Al3CuTi2 (R-3m); r2SCAN; density of states within about 0.4 eV of the Fermi level 0.508 states/eV per atom; spin polarisation near the Fermi level -32.69 %; highest zone-centre vibration of the computed cell 531.9 cm⁻¹; largest spin moment on one atom 0.812 μB
Sn2GeSi9 (P3m1); rMS-RPBEl; density of states within about 0.4 eV of the Fermi level 0.102 states/eV per atom